Computed values

[DFT (PBEsol)] Ru in P6₃/mmc, No. 194, vacancy, larger supercell with 250 lattice sites (remark: the same calculation in r2SCAN missed its lab check on diffusion in compounds, but not in pure metals): formation energy E_f = 2.99 eV
[a collision-limit estimate on CCSD(T)//PBE0-D3(BJ)] the gas-phase reaction Ge(NMe2)3(OiPr) → Ge(NMe2)2(OiPr) + NMe2 (remark: not checked against measurements): log10(k∞,max/s⁻¹) at 200 °C = -14.9, log10(k∞,max/s⁻¹) at 300 °C = -8.7, log10(k∞,max/s⁻¹) at 400 °C = -4.4
[r2SCAN with a full core hole] a-In–Ga–Zn–O with cation ratio In:Ga:Zn = 3:1:1, O atom (neighbours Ga at 1.84 Å (which has 4 O), Zn at 2.04 Å (4 O), Zn at 2.07 Å (5 O), In at 2.15 Å (6 O)), no defects, quench #2, broadening = 1 eV, energy calibrated to expt. ZnO peak (remark: not checked against measurements; a learned potential made the glass): O K-edge XAS peak cross-section (1st of 2 peaks) = 1.11 Mb, oxygen K-edge photoabsorption cross section at peak 2 of 2 = 0.99 Mb
[harmonic transition-state theory on rev-vdW-DF2] SiHN(CH₃)₂* -> SiN(CH₃)₂* + H* on PtSi(011) with Si termination, in the b < a < c setting (remark: this method missed its lab check on barriers): log10 k_f(200 °C) in s⁻¹ = 8.5, log10 k_f(300 °C) in s⁻¹ = 9.4, log10 k_f(400 °C) in s⁻¹ = 9.9, lg(k_rev/s⁻¹) at 300 °C, site-normalised, unit coverages = 7.3
[r2SCAN+rVV10] a-SiO₂ with an OH site density of 4.1 sites/nm², reaction O-[C4H12NSi]* + Hf(OiPr)4 → O-Hf(OiPr)3* + [C4H12NSi]OiPr (Hf(OiPr)4 = tetraisopropoxohafnium) at a full inhibitor layer of bis(dimethylamino)dimethylsilane (bound by SiMe2(NMe2)2 + H* → SiC4H12N* + C2H7N; 2.1 per nm²), 1.45 nm² periodic slab model (remark: an unconfirmed saddle; one patch of a glass that a learned potential made; the slab has a lower form): shorter active Si-O distance in the transition state = 1.75 angstrom, max of the two reacting Si-O distances at the TS = 2.03 angstrom, shorter active Hf-O distance in the transition state = 2.32 angstrom, max of the two reacting Hf-O distances at the TS = 2.38 angstrom
[rev-vdW-DF2 on r2SCAN+rVV10 geometries] one Ca atom on free-standing graphene with a four-atom hole (one C and its three neighbours) (remark: not checked against measurements; leaving the opening costs more): energy barrier for passing through the monolayer from the landing site = 0.82 eV
[transition-state theory on r2SCAN+rVV10] ZrO₂ (amorphous), reaction Zr-O + H2O → Zr-OH + H-O of one molecule with one Zr-O bond, representative scissile bond of 2.02 Å, attacked Zr center 7-fold coordinated by O, departing O 3-fold by Zr, angled 107° and 145° from that bond (remark: not checked against measurements; a learned potential made the glass; other bonds change too; includes the molecule's move from another atom, where it may react more easily; rough, as the saddle's unstable mode wasn't resolved; the attacked bond doesn't fully break; no tunnelling or back reaction): decadic logarithm of the kinetic prefactor in s⁻¹ with the zero-point vibrational term at 25 °C = 12.4, decadic logarithm of the kinetic prefactor in s⁻¹ with the zero-point vibrational term at 400 °C = 13.1, decadic logarithm of the kinetic prefactor in s⁻¹ with the zero-point vibrational term at 900 °C = 13.5
[ωB97X-D3(BJ)] gaseous Si(SiCl3)Cl2, name: dichloro(trichlorosilyl)silicon: r(Si-Si) = 2.323 angstrom, central atom–ligand distance d(Si–Cl) = 2.045 angstrom, Cl-Si-Cl angle (at the central atom) = 110 degrees, smallest Cl-Si-Si angle (at the central atom) = 107 degrees, largest Cl-Si-Si angle (at the central atom) = 108 degrees
[rev-vdW-DF2] SiH₃N(CH₃)₂* dissociation into N(CH₃)₂* and SiH₃* on W(110) (remark: it probably has a faster way to split): N–Si distance in the transition state, breaking bond = 2.57 angstrom, abs(ν_imag) at the TS, rigid slab = 160 cm^-1, transition-state net Bader charge of the adsorbate = -0.85 e, ZPVE correction to the forward barrier height = -0.07 eV
[HISS] oxygen vacancy in amorphous In–Ga–Zn–O (In:Ga:Zn = 1:3:6), simulation cell of 154 atoms, sample ID 4 (remark: a learned potential made the glass; not checked against measurements; corrected for the glass's own relaxation): E_c − E(+2/0), lowest-energy site for each charge state = 0.30 eV
[PBE0-D3(BJ) on r2SCAN+rVV10 geometries] amorphous hydrogenated silicon carbonitride (a-SiCN:H) containing 39 at.% hydrogen (Si₃₆N₂₂C₂₈H₅₄ model), one CO molecule, lowest-energy site in one cell, centered 2.96 Å from the nearest atom of the pristine glass, shortest contact C–H 2.66 Å (remark: not checked against measurements; the glass is a bond-switching model; for the intact gas, which may also react with the glass): insertion energy (from the gas phase, negative when bound) = -0.39 eV
[transition-state theory on HSE06-D3(BJ)//r2SCAN+rVV10] Si(111) with one H on each top Si atom, etch step (*Si)3SiH + HF(g) + HF(g) → (*Si)3SiF + HF(g) + H2(g) (HF replacing H, with a second HF as the proton's relay), in-plane supercell area: 1.15 nm2 (remark: r2SCAN+rVV10 missed its lab check on barriers): log10 of the rate constant (s⁻¹) from the adsorbed state at 25 °C = -11.8, log10 of the rate constant (s⁻¹) from the adsorbed state at 250 °C = -2.0, log10 of the rate constant (s⁻¹) from the adsorbed state at 600 °C = 3.1